First-principles data

AuNO3 [R-3c] by optB88-vdW → orientationally averaged effective hole mass (harmonic average) 1.424 mₑ